Computed values

[hybrid DFT (HSE06)] Na₂RbSbO₄ in I-42m, No. 121, (1 0 0) facet, 11.9 Å thick: ionization potential = 7.3 eV
[r²SCAN+SOC] intermetallic TiW₇ in P-4m2, No. 115, Ag-for-Ti substitution (Ag_Ti), 1 of 4 replaced: density of states within about 0.4 eV of the Fermi energy = 0.584 states/eV per atom
[DFT (LDA)] rubidium calcium zinc sulfide (Rb₂CaZn₂S₄) in C2/m, No. 12, neutral interstitial Rb (Rbᵢ), 36 atoms per supercell, pure elements as reference (remark: doubtful: it includes the strain energy of another functional's geometry): formation energy = 1.4 eV
[DFT (PBEsol)] Sb4SeTe5, neutral Sb vacancy (next to 2 Se and 4 Te) in a sheet, 20-atom cell, from the pure elements: formation energy = 1.6 eV
[optB88-vdW] TaNb2O6 in P42/mnm, (100) surface, 9.8 Å film: ionization potential = 5.1 eV
[hybrid DFT (HSE06)] Ge₄Si₁₁C in Cm, No. 8, neutral C on the Si site (C_Si) (site 11 of 11), simulation box of 32 atoms: density of states within about 0.4 eV of the Fermi energy = 0.019 states/eV per atom
[DFT (r2SCAN)] intermetallic FeCo₂Ga in Fm-3m, No. 225, Cd-for-Fe substitution (Cd_Fe), 1 of 8 replaced: density of states within about 0.4 eV of the Fermi energy = 0.540 states/eV per atom, spin polarization ratio near the Fermi energy = -31.54 %, net spin magnetisation per cell = 38.34 μB, largest atomic spin magnetic moment = 2.991 μB
[DFT (PBEsol)] intermetallic CaPt₂Ga₂ in P4/nmm, No. 129, (1 0 0) facet, 8.2 Å thick: vacuum work function = 3.9 eV
[HSE06+D3(BJ)] Ac₂SiBr₂ in P-3m1, No. 164, two-dimensional (2D) nanosheet, layer count 2: electron affinity = 4.0 eV
[hybrid DFT (HSE06)] CsCl-type ruthenium monosilicide, Ti-for-Si substitution (Ti_Si), 1 of 16 replaced: density of states within about 0.4 eV of the Fermi energy = 0.110 states/eV per atom
[DFT (r2SCAN)] manganese iron cobalt germanide (Mn₆Fe₄CoGe) in Amm2, No. 38 (remark: doubtful: it includes the strain energy of another functional's geometry): E_f = 0.1 eV atom⁻¹
[hybrid DFT (HSE06)] Hg7SeTe6 in Cm: calculated HOMO-LUMO gap = 0.055 eV
[DFT (r2SCAN)] intermetallic Nb₄VIr₅ in P4/mmm, No. 123, (1 1 0) facet, 4.0 Å thick: surface energy = 2.8 J m-2
[MS-B86bl] magnesium platinum palladium germanide (Mg₄PtPdGe₂) in P-6m2, No. 187, (11-20) facet, 6.6 Å thick (remark: doubtful: it includes the strain energy of another functional's geometry): surface energy = 1.0 J m-2
[r²SCAN+D3(BJ)-ATM] intermetallic Y₃ScAl₄ in P4/mmm, No. 123, (1 1 0) facet, 12.4 Å thick: surface energy = 1.3 J m-2
[PET-OMAD-S (machine-learned potential)] intermetallic Y₂Pt₃ZnGa₄ in P-4m2, No. 115, neutral missing Ga atom (V_Ga) (site 3 of 3), 30 atoms per supercell, pure elements as reference (remark: doubtful: it relaxed to a cell whose proportions differ from the given one's by over 8%): formation energy = 1.9 eV
[DFT (r2SCAN)] Bi₃SbTe₂ in C2/c, No. 15 (remark: doubtful: it relaxed to a cell whose proportions differ from the given one's by over 8%): density of states within about 0.4 eV of the Fermi energy = 0.619 states/eV per atom
[r²SCAN+rVV10+SOC] intermetallic TiWRu₃Co₃ in P-4m2, No. 115, Zr-for-Ti substitution (Zr_Ti), 1 of 4 replaced: substitution energy = 0.4 eV
[DFT (r2SCAN)] calcium tin sulfide (CaSn₃S₄) in Cmmm, No. 65, Br-for-S substitution (Br_S) (next to 2 Ca and 4 Sn), 1 of 16 replaced (remark: doubtful: the cells may differ in a second way, such as a distortion that only some of them made, so their differences needn't come from the stated change): unit-cell edge length a = 8.499 Å, relative change in volume per atom = 4.279 %
[hybrid DFT (HSE06)] Hf3Ge2 in P4/mbm, Mg substituting for Hf (4-fold site), 1 in 18: substitution energy = 1.0 eV
[DFT (LDA)] B2 ruthenium monoaluminide in Pm-3m, No. 221, Cu-for-Al substitution (Cu_Al), 1 of 16 replaced: density of states within about 0.4 eV of the Fermi energy = 0.816 states/eV per atom
[HSE06+D3(BJ)] SnHf₂SSe₅ in Cm, No. 8, Bi-for-Se substitution (Bi_Se) (site 3 of 3), 1 of 30 replaced (remark: doubtful: it includes the strain energy of another functional's geometry): substitution energy = 2.5 eV
[PET-OMat-S (machine-learned potential)] intermetallic VWPd₄ in P4/mmm, No. 123: E_f = -0.2 eV atom⁻¹
[PET-OMat-S (machine-learned potential)] Na2MgSnSe4 in I-4 (remark: doubtful: it relaxed to a cell whose proportions differ from the given one's by over 8%): lowest zone-center optical phonon frequency (negative if imaginary) = 49.65 cm^-1
[r²SCAN+SOC] strontium nickel silicide (SrNiSi₃) in I4mm, No. 107, Ge-for-Si substitution (Ge_Si) (5-fold site), 1 of 27 replaced: density of states within about 0.4 eV of the Fermi energy = 0.308 states/eV per atom
[PET-OMAD-S (machine-learned potential)] Lu₂Te₃ (lutetium sesquitelluride) in R-3, No. 148: atomic volume = 32 Å³ per atom
[DFT (PBEsol)] ε-Al₈Fe₅: density of states within about 0.4 eV of the Fermi energy = 0.536 states/eV per atom, spin polarization ratio near the Fermi energy = -49.70 %, largest atomic spin magnetic moment = 1.821 μB
[DFT (PBEsol)] TaVMo6 in P4/mmm, neutral V-on-Mo antisite (site 2 of 3), 32-atom cell: density of states within about 0.4 eV of the Fermi energy = 0.555 states/eV per atom
[hybrid DFT (HSE06)] CuHfSiAs in P4/nmm, No. 129, (1 0 0) facet, 3.6 Å thick: calculated E_gap = 0.0 eV
[PET-OMAD-S (machine-learned potential)] intermetallic AuAg₂Sn in I-4m2, No. 119, Cu-for-Au substitution (Cu_Au), 1 of 8 replaced (remark: doubtful: it relaxed to a cell whose proportions differ from the given one's by over 8%): substitution energy = 0.5 eV
[DFT (r2SCAN)] rhombohedral perovskite CuLaO₃, Sc-for-La substitution (Sc_La), 1 of 8 replaced: density of states within about 0.4 eV of the Fermi energy = 0.255 states/eV per atom
[DFT (PBEsol)] intermetallic Y₃Cu₂Ag in P4/mmm, No. 123: compression modulus = 77 GPa